Relaxed structures from a DFT study of Ru on Ga's site in GaN (P63mc)

They can include metastable forms, forms that only their symmetry keeps from distorting, and reference structures, such as a clean host or a free molecule. Many lattices were held, and may come from another functional. Learned potentials proposed many of the starting structures, and made any amorphous part.

A supercell with the defect (77 Ga, 78 N and 1 Ru atoms, charge -1, net moment 2 μB), relaxed in HSE06:
156
Lattice="11.1438 -2.7574 5.1846 -1.592 -8.2721 10.3692 6.3679 -5.5148 -10.3692" pbc="T T T"
N 7.962 -6.445 -8.414
Ga 6.365 -7.348 -7.781
N 6.363 -7.352 -5.826
N 9.538 -7.356 -5.824
N 12.69 -7.354 -5.823
N 4.771 -4.6 -5.827
Ga 6.374 -9.187 -5.187
Ga 4.774 -6.433 -5.187
Ga 7.953 -6.431 -5.19
Ga 11.123 -6.434 -5.185
N 6.383 -9.183 -3.243
N 9.555 -9.189 -3.231
N 12.734 -9.192 -3.232
N 15.913 -9.201 -3.228
N 4.776 -6.438 -3.231
N 7.961 -6.43 -3.235
N 11.137 -6.432 -3.229
N 3.186 -3.682 -3.233
N 6.367 -3.678 -3.238
Ga 4.779 -10.073 -2.578
Ga 7.961 -10.111 -2.59
Ga 11.145 -10.11 -2.593
Ga 14.326 -10.112 -2.594
Ga 6.372 -7.351 -2.587
Ga 9.549 -7.352 -2.592
Ga 12.732 -7.353 -2.594
Ga 15.923 -7.35 -2.616
Ga 4.778 -4.6 -2.594
Ga 7.959 -4.593 -2.597
N 6.549 -12.968 -0.676
N 4.778 -9.909 -0.676
N 7.973 -10.106 -0.639
N 11.151 -10.107 -0.638
N 14.327 -10.11 -0.64
N 12.735 -7.352 -0.638
N 3.162 -7.317 -0.636
N 6.394 -7.32 -0.638
N 9.558 -7.348 -0.638
N 4.787 -4.603 -0.64
N 7.969 -4.584 -0.644
N 11.147 -4.595 -0.643
N 3.207 -1.875 -0.639
Ru 4.772 -11.952 -0.09
Ga 7.987 -11.953 0.001
Ga 11.164 -11.947 0.003
Ga 14.332 -11.946 -0.001
Ga 3.176 -9.172 0
Ga 6.38 -9.173 0.001
Ga 9.556 -9.19 -0.001
Ga 12.738 -9.189 0.001
Ga 4.78 -6.442 -0.006
Ga 7.971 -6.419 0.002
Ga 11.147 -6.432 0.001
Ga 14.331 -6.436 -0.004
Ga 3.194 -3.693 -0.001
Ga 6.372 -3.677 -0.001
Ga 1.607 -0.937 -0.001
N 14.318 -11.941 1.943
N 9.551 -3.688 1.942
N 9.548 -14.706 1.95
N 4.773 -11.952 1.98
N 7.97 -11.948 1.958
N 11.147 -11.946 1.957
N 3.176 -9.184 1.957
N 6.374 -9.186 1.957
N 9.553 -9.191 1.955
N 12.733 -9.188 1.954
N 1.585 -6.432 1.96
N 4.777 -6.436 1.953
N 7.962 -6.434 1.955
N 11.143 -6.435 1.954
N 3.187 -3.683 1.955
N 6.37 -3.677 1.954
Ga 6.36 -12.865 2.567
Ga 9.553 -12.868 2.592
Ga 12.738 -12.868 2.596
Ga 4.774 -10.12 2.567
Ga 7.957 -10.113 2.589
Ga 11.143 -10.109 2.594
Ga 14.324 -10.108 2.6
Ga 3.184 -7.353 2.59
Ga 6.369 -7.356 2.592
Ga 9.552 -7.353 2.593
Ga 12.735 -7.351 2.594
Ga 1.592 -4.593 2.591
Ga 4.779 -4.598 2.592
Ga 7.961 -4.598 2.6
Ga 11.144 -4.593 2.595
Ga 3.182 -1.84 2.589
Ga 6.362 -1.836 2.596
N 14.149 -15.724 4.511
N 6.369 -12.869 4.541
N 9.547 -12.866 4.549
N 12.726 -12.862 4.547
N 1.593 -10.111 4.544
N 4.772 -10.111 4.542
N 7.957 -10.111 4.547
N 11.137 -10.108 4.549
N 3.184 -7.353 4.544
N 6.36 -7.365 4.548
N 9.55 -7.359 4.548
N 12.729 -7.346 4.548
N 1.594 -4.594 4.542
N 4.772 -4.6 4.546
N 7.938 -4.633 4.549
N 11.141 -4.602 4.545
Ga 12.709 -14.708 5.186
Ga 4.773 -11.951 5.169
Ga 7.954 -11.949 5.18
Ga 11.141 -11.947 5.185
Ga 3.185 -9.193 5.181
Ga 6.36 -9.2 5.181
Ga 9.547 -9.194 5.186
Ga 12.724 -9.18 5.188
Ga 7.951 -6.451 5.187
Ga 1.596 -6.431 5.183
Ga 4.775 -6.436 5.183
Ga 11.139 -6.431 5.185
Ga 3.184 -3.677 5.184
Ga 6.368 -3.676 5.179
Ga 9.536 -3.693 5.186
N 12.722 -14.704 7.142
N 7.96 -11.944 7.138
N 11.141 -11.945 7.142
N 3.183 -9.191 7.137
N 6.368 -9.195 7.14
N 9.55 -9.191 7.142
N 1.607 -6.428 7.126
N 4.781 -6.434 7.136
N 7.961 -6.441 7.143
N 11.141 -6.436 7.142
Ga 9.551 -12.867 7.774
Ga 12.738 -12.869 7.773
Ga 1.593 -10.116 7.782
Ga 4.774 -10.114 7.774
Ga 7.961 -10.108 7.783
Ga 11.14 -10.109 7.785
Ga 0.034 -7.371 7.79
Ga 3.189 -7.352 7.783
Ga 6.368 -7.356 7.776
Ga 9.553 -7.356 7.785
N 4.782 -10.114 9.726
N 7.969 -10.104 9.74
N 11.141 -10.108 9.742
N 3.232 -7.353 9.731
N 6.382 -7.353 9.726
N 9.558 -7.357 9.742
Ga 11.146 -11.953 10.367
Ga 7.965 -11.946 10.367
Ga 3.184 -9.191 10.362
Ga 6.367 -9.189 10.366
Ga 9.555 -9.189 10.406
N 11.146 -11.963 12.311
N 6.355 -9.185 12.311
N 9.553 -9.191 12.382
Ga 7.928 -10.126 12.976
